Simulation summary

Task: estimate the DFT-r2SCAN result for Sn3Au4MgLa2 (space group P-4m2).
Answer: first-neighbor distance r(Au–Sn) 2.65 Å, first-neighbor distance r(Mg–Au) 2.74 Å and first-neighbor distance r(La–Sn) 3.43 Å

Task: estimate the DFT-r2SCAN result for AmSrLiTeO6 (space group Pc).
Answer: first-neighbor distance r(Te–O) 1.92 Å, first-neighbor distance r(Li–O) 2.09 Å, first-neighbor distance r(Am–O) 2.36 Å and first-neighbor distance r(Sr–O) 2.49 Å

Q: What does r²SCAN+rVV10 give for alpha-Cs3Sb2Cl9 (space group P-3m1)?
A: The first-neighbor distance r(Sb–Cl) is 2.51 Å and the first-neighbor distance r(Cs–Cl) is 3.70 Å.

Task: estimate the DFT-r2SCAN result for InLa4 (space group P21/c).
Answer: shortest La–La bond length 3.30 Å and first-neighbor distance r(La–In) 3.35 Å

Q: What does r²SCAN+rVV10 give for BiPbRbBr6 (space group P-31c)?
A: The first-neighbor distance r(Bi–Br) is 2.87 Å, the first-neighbor distance r(Pb–Br) is 3.03 Å and the first-neighbor distance r(Rb–Br) is 3.38 Å.

Q: What does r²SCAN+rVV10 give for CaSc2Po4 (space group P2/m)?
A: The first-neighbor distance r(Sc–Po) is 2.95 Å and the first-neighbor distance r(Ca–Po) is 3.15 Å.

Task: estimate the DFT-r2SCAN result for BaSrCu2O4 (space group P4/mmm).
Answer: first-neighbor distance r(Cu–O) 1.97 Å, first-neighbor distance r(Sr–O) 2.60 Å and first-neighbor distance r(Ba–O) 2.76 Å

Q: What does DFT-r2SCAN give for Pd2Ni2Ti2HfAs4 (space group Pm)?
A: The first-neighbor distance r(Ni–As) is 2.34 Å, the first-neighbor distance r(Pd–As) is 2.44 Å, the first-neighbor distance r(Ti–As) is 2.54 Å and the first-neighbor distance r(Hf–As) is 2.66 Å.

Q: What does DFT-r2SCAN give for Os4Y5Si14 (space group P21/c)?
A: The first-neighbor distance r(Os–Si) is 2.33 Å, the shortest Si–Si bond length is 2.39 Å and the first-neighbor distance r(Y–Si) is 2.97 Å.

Task: estimate the DFT-r2SCAN result for NpUO5 (space group C2/c).
Answer: first-neighbor distance r(U–O) 1.91 Å and first-neighbor distance r(Np–O) 2.01 Å

Q: What does DFT-r2SCAN give for Mg2Ag (space group I4/mmm)?
A: The first-neighbor distance r(Mg–Ag) is 2.85 Å.

Task: estimate the DFT-r2SCAN result for GaAu6AgBa2 (space group R-3m).
Answer: first-neighbor distance r(Au–Ga) 2.50 Å, first-neighbor distance r(Ag–Au) 2.71 Å and first-neighbor distance r(Ba–Au) 3.50 Å

Q: What does r²SCAN+rVV10 give for C17H17NO5 (space group P-1)?
A: The first-neighbor distance r(C–H) is 1.08 Å, the first-neighbor distance r(C–O) is 1.21 Å, the first-neighbor distance r(C–N) is 1.34 Å and the shortest C–C bond length is 1.36 Å.

Task: estimate the DFT-r2SCAN result for PtMgScLi (space group F-43m).
Answer: first-neighbor distance r(Li–Sc) 2.81 Å, first-neighbor distance r(Mg–Pt) 2.81 Å and first-neighbor distance r(Sc–Pt) 2.81 Å

Task: estimate the DFT-r2SCAN result for FeNi6Pt12 (space group R-3).
Answer: first-neighbor distance r(Ni–Pt) 2.61 Å and first-neighbor distance r(Fe–Pt) 2.72 Å

Task: estimate the r²SCAN+rVV10 result for IrLaSr2 (space group Amm2).
Answer: first-neighbor distance r(La–Ir) 2.92 Å and first-neighbor distance r(Sr–Ir) 3.10 Å

Task: estimate the DFT-r2SCAN result for Mn3Cr3B4 (space group Amm2).
Answer: shortest B–B bond length 1.78 Å, first-neighbor distance r(Mn–B) 2.18 Å and first-neighbor distance r(Cr–B) 2.20 Å

Task: estimate the DFT-r2SCAN result for InPdBaSi2 (space group I4mm).
Answer: first-neighbor distance r(Pd–Si) 2.47 Å, first-neighbor distance r(In–Si) 2.80 Å and first-neighbor distance r(Ba–In) 3.43 Å

Q: What does r²SCAN+rVV10 give for IrNa2Br6 (space group P-31m)?
A: The first-neighbor distance r(Ir–Br) is 2.49 Å and the first-neighbor distance r(Na–Br) is 2.89 Å.

Task: estimate the DFT-r2SCAN result for Zn5Cu5Ca2 (space group Pmmm).
Answer: first-neighbor distance r(Cu–Zn) 2.51 Å, shortest Zn–Zn bond length 2.57 Å and first-neighbor distance r(Ca–Zn) 2.96 Å

Task: estimate the r²SCAN+rVV10 result for SnK2GeCl6 (space group R3).
Answer: first-neighbor distance r(Ge–Cl) 2.40 Å, first-neighbor distance r(Sn–Cl) 2.57 Å and first-neighbor distance r(K–Cl) 3.12 Å

Q: What does DFT-r2SCAN give for Hf4C2Te (space group R-3m)?
A: The first-neighbor distance r(Hf–C) is 2.26 Å and the first-neighbor distance r(Hf–Te) is 2.96 Å.

Q: What does DFT-r2SCAN give for Am2MnBaS5 (space group I4/mcm)?
A: The first-neighbor distance r(Mn–S) is 2.30 Å, the first-neighbor distance r(Am–S) is 2.77 Å and the first-neighbor distance r(Ba–S) is 3.37 Å.

Q: What does DFT-r2SCAN give for Fe16Zr6Si7 (space group I4/mmm)?
A: The first-neighbor distance r(Fe–Si) is 2.38 Å and the first-neighbor distance r(Zr–Fe) is 2.84 Å.